First-principles data

| Formula | Space group | System | Theory | Strain energy per atom [meV atom⁻¹] | Tension-positive uniaxial stress [GPa] |
|---|---|---|---|---|---|
| Al2GaAs3 | Imm2, #44 | -3.6% strain applied along the [100] axis | MACE-MPA-0 (machine-learned potential) | 9.489 | -3.566 |